Simulation summary

[DFT-PBEsol] CuNi4La [No. 65], H interstitial defect (H_i): single-atom hydrogen binding energy in the host = 0.37 eV, ΔV on adding one H atom = 2.6 Å^3, Δμ_tot of the cell upon incorporation of a single H atom = 0.00 Bohr magnetons
[DFT-r2SCAN] SmMgPd [P-62m], interstitial H (remark: 4f moments left out): single-atom hydrogen binding energy in the host = 0.33 eV, ΔV on adding one H atom = 3.7 Å^3, Δμ_tot of the cell upon incorporation of a single H atom = 0.00 Bohr magnetons
[DFT-r2SCAN] Sn2Pt3Sb4 [No. 6], H interstitial defect (H_i): single-atom hydrogen binding energy in the host = -0.38 eV, ΔV on adding one H atom = 4.5 Å^3, Δμ_tot of the cell upon incorporation of a single H atom = 0.00 Bohr magnetons
[DFT-r2SCAN] HfVSi [Pnma], interstitial H (remark: in a cell of 24 atoms): single-atom hydrogen binding energy in the host = 0.57 eV, ΔV on adding one H atom = 0.8 Å^3
[DFT-r2SCAN] Cu8HfMg3 [No. 160], H interstitial defect (H_i): single-atom hydrogen binding energy in the host = -0.08 eV, ΔV on adding one H atom = 4.0 Å^3, Δμ_tot of the cell upon incorporation of a single H atom = 0.00 Bohr magnetons
[DFT-r2SCAN] B2 NiMn, H interstitial defect (H_i): single-atom hydrogen binding energy in the host = -0.24 eV, ΔV on adding one H atom = 1.6 Å^3
[DFT-r2SCAN] L12-ordered AgCu3, H interstitial defect (H_i): single-atom hydrogen binding energy in the host = -0.22 eV, ΔV on adding one H atom = 2.4 Å^3, Δμ_tot of the cell upon incorporation of a single H atom = 0.00 Bohr magnetons
[DFT-r2SCAN] Pt2Mo-type Ni2Mo, H interstitial defect (H_i): single-atom hydrogen binding energy in the host = -0.17 eV, ΔV on adding one H atom = 2.3 Å^3, Δμ_tot of the cell upon incorporation of a single H atom = 0.00 Bohr magnetons
[DFT-r2SCAN] HfSc3N4 [No. 65], H interstitial defect (H_i): single-atom hydrogen binding energy in the host = -1.60 eV, ΔV on adding one H atom = 3.6 Å^3, Δμ_tot of the cell upon incorporation of a single H atom = 0.00 Bohr magnetons
[DFT-r2SCAN] V3TaC [No. 62], H interstitial defect (H_i): single-atom hydrogen binding energy in the host = 0.51 eV, ΔV on adding one H atom = 1.9 Å^3, Δμ_tot of the cell upon incorporation of a single H atom = 0.00 Bohr magnetons
[r2SCAN+rVV10] Hg4MgTe5 [No. 119], H interstitial defect (H_i) (remark: may include the filling of a band): single-atom hydrogen binding energy in the host = -1.38 eV
[DFT-r2SCAN] Ni4U3Si4 [No. 71], H interstitial defect (H_i): single-atom hydrogen binding energy in the host = 0.68 eV, ΔV on adding one H atom = 0.9 Å^3, Δμ_tot of the cell upon incorporation of a single H atom = -0.08 Bohr magnetons
[DFT-r2SCAN] ZnPdBa [No. 194], H interstitial defect (H_i): single-atom hydrogen binding energy in the host = 0.13 eV, ΔV on adding one H atom = 1.8 Å^3, Δμ_tot of the cell upon incorporation of a single H atom = 0.00 Bohr magnetons
[DFT-r2SCAN] TaW [Fd-3m], interstitial H: single-atom hydrogen binding energy in the host = 0.02 eV, ΔV on adding one H atom = 2.9 Å^3, Δμ_tot of the cell upon incorporation of a single H atom = 0.00 Bohr magnetons
[r2SCAN+rVV10] Ba6Pt3Bi [P21/m], interstitial H: single-atom hydrogen binding energy in the host = 0.54 eV, ΔV on adding one H atom = 1.1 Å^3, Δμ_tot of the cell upon incorporation of a single H atom = 0.00 Bohr magnetons
[DFT-r2SCAN] Pt8RhRe2 [No. 12], H interstitial defect (H_i): single-atom hydrogen binding energy in the host = -0.42 eV, ΔV on adding one H atom = 2.8 Å^3, Δμ_tot of the cell upon incorporation of a single H atom = 0.00 Bohr magnetons